First-principles data

pristine Pd(111), C atom (in CH3; bonded to 3 H, and to Pd of the surface) of the adsorbed product of the step AlMe3 → AlMe2* + Me*, surface coverage 0.95 nm⁻² / r²SCAN ΔSCF on r²SCAN+rVV10 geometries (remark: not checked against measurements; the product may have lower forms) / ΔBE(C 1s) vs. C bonded to 3 H and Al in AlMe3(g) (adsorbate-free surface work function added): -1.23 eV / initial-state part of the C 1s shift (relative to C bonded to 3 H and Al in gaseous AlMe3, after adding the adsorbate-free surface's work function): 2.12 eV / final-state (screening) part of the C 1s shift (relative to C bonded to 3 H and Al in gaseous AlMe3, after adding the adsorbate-free surface's work function): -3.35 eV
bare (0001)-oriented β-Si3N4 surface, C atom (in C6H14NSi; bonded to H, N and 2 C; one of 2 alike) of reacted SiH3(NiPr2) (split into C6H14NSi (on N and Si), H (on Si) and 2 × H (on N)), surface coverage 0.67 nm⁻² / r²SCAN ΔSCF on r²SCAN+rVV10 geometries (remark: not checked against measurements; the surface is metastable, as it has a lower form; other products may be lower) / core-level C 1s binding-energy shift (relative to C bonded to H, N and 2 C in gaseous SiH3(NiPr2)): -0.29 eV / initial-state part of the C 1s shift (relative to C bonded to H, N and 2 C in gaseous SiH3(NiPr2)): 0.90 eV / final-state (screening) part of the C 1s shift (relative to C bonded to H, N and 2 C in gaseous SiH3(NiPr2)): -1.19 eV
adsorbate-free (111) surface of CoSi2 with Si/Co/Si as its top three atomic layers, C atom (bonded to H and 2 C, and to Si and Co of the surface) of intact adsorbed NiCp2, surface coverage 0.91 nm⁻² / r²SCAN ΔSCF on r²SCAN+rVV10 geometries (remark: not checked against measurements; partly dissociated, with a bond stretched by over 18%) / XPS chemical shift of C 1s vs. C bonded to 4 H in CH4(g) (adsorbate-free surface work function added): -1.14 eV / carbon 1s chemical shift (initial-state part, relative to carbon bonded to 4 H in CH4 vapour, after adding the work function of the surface without adsorbates): 2.97 eV / final-state (FS) term of the C 1s CLS (ref. C bound to 4 H in CH4 gas, adsorbate-free surface WF added): -4.11 eV
pristine Cu(100), C atom (bonded to 3 F and C; one of 2 alike) of intact adsorbed hexafluoroacetylacetone (enol), surface coverage 0.99 nm⁻² / r²SCAN ΔSCF on r²SCAN+rVV10 geometries (remark: not checked against measurements) / core-level C 1s binding-energy shift (relative to C bonded to 3 F and C in gaseous Hhfac, a mean over 2 such atoms, after adding the adsorbate-free surface's work function): -2.93 eV / initial-state part of the C 1s shift (relative to C bonded to 3 F and C in gaseous Hhfac, a mean over 2 such atoms, after adding the adsorbate-free surface's work function): -0.60 eV / final-state (screening) part of the C 1s shift (relative to C bonded to 3 F and C in gaseous Hhfac, a mean over 2 such atoms, after adding the adsorbate-free surface's work function): -2.33 eV
bare 4H-SiC(11-20), C atom (in C2H5S; bonded to 2 H, C and S) of reacted EtSH (split into C2H5S (on Si) and H (on C)), coverage 0.93 per nm² / PBEsol ΔSCF on r²SCAN+rVV10 geometries (remark: not checked against measurements; other products may be lower) / C 1s BE shift from C bonded to 2 H, C and S in gaseous EtSH: -1.46 eV
AlN(0001) with 75% F coverage relative to the top-layer Al sites, C atom (bonded to O, and to Al of the surface) of intact adsorbed CO, surface coverage 1.00 nm⁻² / HSE06 ΔSCF on r²SCAN+rVV10 geometries (remark: not checked against measurements; the slab has an unscreened polarization field; a bond of the surface opens; less sure, as electrons probably drifted into a level that the hole pulls down) / C 1s binding energy shift relative to C bonded to O in gas-phase CO: -0.63 eV
aminated monoclinic HfO2(001), with 3.8 bridging NH2 and 3.8 bridging OH per nm², C atom (bonded to H and 2 C) of intact adsorbed acetylacetone (enol), coverage 0.95 per nm² / r²SCAN ΔSCF on r²SCAN+rVV10 geometries (remark: not checked against measurements; the surface is metastable, as it has a lower form; at best metastable, as a reacted form is lower) / ΔBE(C 1s) vs. C bonded to H and 2 C in Hacac(g): -0.26 eV / initial-state part of the C 1s shift (relative to C bonded to H and 2 C in gaseous Hacac): 0.82 eV / final-state (screening) part of the C 1s shift (relative to C bonded to H and 2 C in gaseous Hacac): -1.08 eV
bare (010)-oriented β-Ga2O3 surface, C atom (in C2H6Ga; bonded to 3 H and Ga; C-Ga 1.97 Å) of reacted GaMe3 (split into C2H6Ga (on O) and CH3 (on Ga)), surface coverage 0.73 nm⁻² / HSE06 ΔSCF on r²SCAN+rVV10 geometries (remark: not checked against measurements; the surface is metastable, as it has a lower form; other products may be lower) / C 1s core-electron binding energy shift (ΔCEBE) from C attached to 3 H and one Ga in gaseous Me3Ga: 0.37 eV
hydroxylated α-cristobalite SiO2(101) (single silanols, 4.9 OH/nm²), C atom (bonded to 3 C and Y; one of 3 alike) of intact adsorbed Y(EtCp)3, surface coverage 0.61 nm⁻² / HSE06 ΔSCF on r²SCAN+rVV10 geometries (remark: not checked against measurements) / core-level C 1s binding-energy shift (relative to C bonded to 3 C and Y in gaseous Y(EtCp)3): -0.51 eV
pristine Ru(0001), C atom (bonded to 2 H, N and C) of intact adsorbed HNEtMe, surface coverage 0.99 nm⁻² / PBEsol ΔSCF on r²SCAN+rVV10 geometries (remark: not checked against measurements) / core-level C 1s binding-energy shift (relative to C bonded to 2 H, N and C in gaseous HNEtMe, after adding the adsorbate-free surface's work function): -0.54 eV
hydroxylated α-Al2O3 (0001) facet with bridge-bonded OH at a surface concentration of 15.3/nm², C atom (bonded to 3 H and C; one of 8 alike) of intact adsorbed Ti(OiPr)4, surface coverage 0.73 nm⁻² / PBEsol ΔSCF on r²SCAN+rVV10 geometries (remark: not checked against measurements) / core-level C 1s binding-energy shift (relative to C bonded to 3 H and C in gaseous Ti(OiPr)4): -0.76 eV
pristine Ir(111), C atom (in C5H7O2; bonded to O and 2 C; one of 2 alike) of the adsorbed product of the step Cu(acac)2 → Cu(acac)* + acac*, surface coverage 0.98 nm⁻² / PBEsol ΔSCF on r²SCAN+rVV10 geometries (remark: not checked against measurements; the product may have lower forms) / XPS chemical shift of C 1s vs. C bonded to 4 H in CH4(g) (adsorbate-free surface work function added): 0.42 eV
bare Mo(110), C atom (bonded to 2 H and 2 C; one of 2 alike) of intact adsorbed BuSH, coverage 0.89 per nm² / PBEsol ΔSCF on r²SCAN+rVV10 geometries (remark: not checked against measurements; at best metastable, as a reacted form is lower; the hole is probably overscreened in this small cell; a charge-transfer final state, so the main line may lie higher) / core-level C 1s binding-energy shift (relative to C bonded to 2 H and 2 C in gaseous BuSH, the lower in binding energy of 2 such, after adding the adsorbate-free surface's work function): -0.87 eV
SiO2 on 4H-SiC(0001) and (000-1), C atom (bonded to 1 N at 1.57 Å and 3 Si at 1.90 to 1.94 Å; bonded to the added N; 1.4 Å into the 4H-SiC from the interface at the Si face (0001) of 4H-SiC) at a Si dangling bond (backed by three C) with N in place of the Si (charge 0; 1.1 Å into the 4H-SiC from the interface at the Si face (0001) of 4H-SiC) in a stack / HSE06 ΔSCF (remark: atoms' shifts narrowly missed their lab check; one small model of the interface) / C 1s core-level shift relative to the same atom in the defect-free structure: 1.34 eV
pristine W(110), C atom (bonded to 3 H and Al) of intact adsorbed AlMe2Cl, surface coverage 0.88 nm⁻² / RPBE ΔSCF on r²SCAN+rVV10 geometries (remark: not checked against measurements; at best metastable, as a reacted form is lower) / ΔBE(C 1s) vs. C bonded to 3 H and Al in AlMe2Cl(g) (adsorbate-free surface work function added): -1.99 eV
hydroxylated wz-ZnO(0001) (5.6 μ-OH nm⁻²), C atom (in C8H24N4Ta; bonded to 3 H and N; one of 8 alike) of the adsorbed product of the step O-H* + Ta(NMe2)5 → O-Ta(NMe2)4* + HNMe2, surface coverage 0.92 nm⁻² / HSE06 ΔSCF on r²SCAN+rVV10 geometries (remark: not checked against measurements; the slab has an unscreened polarization field; the product may have lower forms) / shift of the C 1s binding energy relative to C bonded to 3 H and N in gaseous Ta(NMe2)5: -2.42 eV
hydroxylated monoclinic ZrO2 (-111) facet with 4.5 μ-OH groups per nm², C atom (in C11H19O2; bonded to H and 2 C) of reacted 2,2,6,6-tetramethyl-3,5-heptanedione (enol) (split into C11H19O2 (on Zr) and H (on O)), surface coverage 0.56 nm⁻² / r²SCAN ΔSCF on r²SCAN+rVV10 geometries (remark: not checked against measurements; other products may be lower) / core-level C 1s binding-energy shift (relative to C bonded to H and 2 C in gaseous Hthd): -0.80 eV / initial-state part of the C 1s shift (relative to C bonded to H and 2 C in gaseous Hthd): 0.35 eV / final-state (screening) part of the C 1s shift (relative to C bonded to H and 2 C in gaseous Hthd): -1.15 eV
pristine Ni(111), C atom (in C2H5S; bonded to 3 H and C) of reacted EtSH (split into C2H5S (on Ni) and H (on Ni)), surface coverage 1.20 nm⁻² / r²SCAN ΔSCF on r²SCAN+rVV10 geometries (remark: not checked against measurements; other products may be lower; the hole is probably overscreened in this small cell) / core-level C 1s binding-energy shift (relative to C bonded to 3 H and C in gaseous EtSH, after adding the adsorbate-free surface's work function): -1.09 eV / final-state (screening) part of the C 1s shift (relative to C bonded to 3 H and C in gaseous EtSH, after adding the adsorbate-free surface's work function): -2.07 eV
NH-terminated TiN(111) (1 ML of NH on the sites of the next N layer), C atom (in C4H13N2Si; bonded to 3 H and N; one of 4 alike) of the adsorbed product of the step N-H* + SiH(NMe2)3 → N-SiH(NMe2)2* + HNMe2, surface coverage 1.08 nm⁻² / RPBE ΔSCF on r²SCAN+rVV10 geometries (remark: not checked against measurements; an idealized termination; the product may have lower forms; the hole is probably overscreened in this small cell) / ΔBE(C 1s) vs. C bonded to 3 H and N in SiH(NMe2)3(g) (adsorbate-free surface work function added): -1.85 eV
fluorinated bixbyite-type Y2O3(111) with 3.1 F atoms/nm² in bridge sites, C atom (in C5HF6O2; bonded to H and 2 C) of reacted hexafluoroacetylacetone (enol) (split into C5HF6O2 (on Y) and H (on O)), surface coverage 0.52 nm⁻² / PBEsol ΔSCF on r²SCAN+rVV10 geometries (remark: not checked against measurements; other products may be lower; less sure, as electrons probably drifted into a level that the hole pulls down) / C 1s core-level shift relative to C bonded to H and 2 C in gas-phase Hhfac: -1.89 eV
bare amorphous InGaZnO4 substrate, C atom (bonded to H, 2 C and Co; one of 5 alike) of intact adsorbed CoCp(CO)2, surface coverage 0.86 nm⁻² / HSE06 ΔSCF on r²SCAN+rVV10 geometries (remark: not checked against measurements; one small patch, and a learned potential made the glass; a bond of the surface opens) / core-level C 1s binding-energy shift (relative to C bonded to H, 2 C and Co in gaseous CoCp(CO)2): 0.10 eV
zinc-blende ZnS(110), with one H2S for each top Zn, a third of them split into SH and H, C atom (in C2H5Zn; bonded to 2 H, C and Zn) of the adsorbed product of the step S-H* + ZnEt2 → S-ZnEt* + C2H6, coverage 0.82 per nm² / r²SCAN ΔSCF on r²SCAN+rVV10 geometries (remark: not checked against measurements; the surface is metastable, as it has a lower form; the product may have lower forms) / C 1s BE shift from C bonded to 2 H, C and Zn in gaseous ZnEt2: -1.99 eV / ΔEIS(C 1s) relative to C bonded to 2 H, C and Zn in ZnEt2 gas: -0.59 eV / final-state (screening) part of the C 1s shift (relative to C bonded to 2 H, C and Zn in gaseous ZnEt2): -1.40 eV
clean (110)-oriented RuAl surface, C atom (bonded to 3 H and N, and to Ru of the surface; one of 4 alike) of intact adsorbed Ta(NMe2)5, surface coverage 1.00 nm⁻² / r²SCAN ΔSCF on r²SCAN+rVV10 geometries (remark: not checked against measurements; at best metastable, as a reacted form is lower) / C 1s XPS chemical shift vs. C bonded to 3 H and N in gas-phase Ta[N(CH3)2]5 (adsorbate-free surface work function added): -0.87 eV
clean (111)-oriented Cu2O surface, C atom (bonded to H, 2 C and Ru; one of 6 alike) of intact adsorbed Ru(EtCp)2, surface coverage 0.81 nm⁻² / HSE06 ΔSCF on r²SCAN+rVV10 geometries (remark: not checked against measurements; another termination may be more stable; the surface is metastable, as it has a lower form) / core-level C 1s binding-energy shift (relative to C bonded to H, 2 C and Ru in gaseous Ru(EtCp)2, a mean over 6 such atoms): 0.25 eV
clean (110)-oriented NiAl surface, C atom (bonded to H and 2 C; one of 5 alike) of intact adsorbed phenol, surface coverage 1.08 nm⁻² / r²SCAN ΔSCF on r²SCAN+rVV10 geometries (remark: not checked against measurements) / core-level C 1s binding-energy shift (relative to C bonded to H and 2 C in gaseous phenol, a mean over 5 such atoms, after adding the adsorbate-free surface's work function): -0.76 eV / initial-state part of the C 1s shift (relative to C bonded to H and 2 C in gaseous phenol, a mean over 5 such atoms, after adding the adsorbate-free surface's work function): 1.25 eV / final-state (screening) part of the C 1s shift (relative to C bonded to H and 2 C in gaseous phenol, a mean over 5 such atoms, after adding the adsorbate-free surface's work function): -2.01 eV
distorted cubic TaN(100) without adsorbates, C atom (bonded to 3 C) of intact adsorbed Pt(MeCp)Me3, surface coverage 0.65 nm⁻² / r²SCAN ΔSCF on r²SCAN+rVV10 geometries (remark: not checked against measurements; the thin slab distorts; the surface is metastable, as it has a lower form; partly dissociated, with a bond stretched by over 18%; the slab is probably too thin, so it may be 0.4 eV off) / core-level C 1s binding-energy shift (relative to C bonded to 3 C and Pt in gaseous Pt(MeCp)Me3, after adding the adsorbate-free surface's work function): -2.61 eV / initial-state part of the C 1s shift (relative to C bonded to 3 C and Pt in gaseous Pt(MeCp)Me3, after adding the adsorbate-free surface's work function): -0.79 eV / final-state (screening) part of the C 1s shift (relative to C bonded to 3 C and Pt in gaseous Pt(MeCp)Me3, after adding the adsorbate-free surface's work function): -1.82 eV
amorphous Si2N2O surface bearing 1.7 NH2, 3.4 OH and 3.4 NH nm⁻², C atom (bonded to O and 2 C, and to N of the surface) of intact adsorbed acetone, surface coverage 0.85 nm⁻² / PBEsol ΔSCF on r²SCAN+rVV10 geometries (remark: not checked against measurements; one small patch, and a learned potential made the glass; the surface is metastable, as it has a lower form) / core-level C 1s binding-energy shift (relative to C bonded to O and 2 C in gaseous acetone): -1.00 eV
bare C54-phase TiSi2(001), C atom (bonded to 3 H and C; 3.2 Å above the adsorbate-free surface's top heavy atom; one of 5 alike) of intact adsorbed W(NtBu)2(NMe2)2, surface coverage 0.64 nm⁻² / r²SCAN ΔSCF on r²SCAN+rVV10 geometries (remark: not checked against measurements; the thin slab distorts; the surface is metastable, as it has a lower form; partly dissociated, with a bond stretched by over 18%; a bond of the surface opens) / core-level C 1s binding-energy shift (relative to C bonded to 3 H and C in gaseous W(NtBu)2(NMe2)2, after adding the adsorbate-free surface's work function): -1.65 eV / initial-state part of the C 1s shift (relative to C bonded to 3 H and C in gaseous W(NtBu)2(NMe2)2, after adding the adsorbate-free surface's work function): 0.13 eV / final-state (screening) part of the C 1s shift (relative to C bonded to 3 H and C in gaseous W(NtBu)2(NMe2)2, after adding the adsorbate-free surface's work function): -1.78 eV
pristine Co(0001), C atom (in CH3; bonded to 3 H, and to 3 Co of the surface) of the adsorbed product of the step GaMe3 → GaMe2* + Me*, surface coverage 1.19 nm⁻² / PBEsol ΔSCF on r²SCAN+rVV10 geometries (remark: not checked against measurements; the product may have lower forms) / chemical shift ΔEb of the C 1s core level, vacuum-referenced by adding the adsorbate-free surface's work function, relative to C bound to 3 H and Ga in an isolated Ga(CH3)3 molecule: -0.64 eV
Si(111) slab with every first-layer Si terminated by a single OH, C atom (in C2H6In; bonded to 3 H and In; one of 2 alike) of reacted InMe3 (split into C2H7InO (with OH from the slab, with no bond to the surface) and CH3 (on Si)), surface coverage 0.87 nm⁻² / r²SCAN ΔSCF on r²SCAN+rVV10 geometries (remark: not checked against measurements; an idealized termination; other products may be lower) / C 1s CLS (ref.: C bonded to 3 H and In in InMe3 gas): -0.37 eV / initial-state C 1s binding energy shift vs. C bonded to 3 H and In in gas-phase InMe3: 0.71 eV / final-state component of the C 1s XPS shift relative to C with 3 H and In neighbors in gaseous trimethylindium: -1.08 eV
bare anatase TiO2(101), C atom (in C4H12HfN2; bonded to 3 H and N; one of 4 alike) of the adsorbed product of the step Hf(NMe2)3* → Hf(NMe2)2* + NMe2* (earlier: Hf(NMe2)4 dissociates at its bond to NMe2), coverage 0.86 per nm² / r²SCAN ΔSCF on r²SCAN+rVV10 geometries (remark: not checked against measurements; the product may have lower forms) / core-level C 1s binding-energy shift relative to C bonded to 3 H and N in gaseous Hf(NMe2)4, a mean over 8 such atoms: -0.38 eV / initial-state effect on the C 1s CLBE shift, referenced to C bonded to 3 H and N in Hf(NMe2)4 vapor, mean over 8 such atoms: 0.98 eV / final-state part of the C 1s binding-energy shift vs. the mean of 8 C atoms bonded to 3 H and N in gas-phase Hf(NMe2)4: -1.36 eV
GaAs, As–C defect pair (AsGa–CAs), charge -1, atom: C with 1 As at 2.05 Å and 3 Ga at 2.05 to 2.08 Å, part of the defect / r²SCAN ΔSCF (remark: such values missed their lab check; one k-point can split like atoms by about 0.3 eV) / C 1s core-level shift with respect to C_As in the -1 charge state: -0.03 eV / initial-state C 1s binding-energy shift with respect to the C_As defect with charge -1: 0.10 eV / core-hole screening contribution to the C 1s binding-energy shift with respect to substitutional C_As with charge -1: -0.13 eV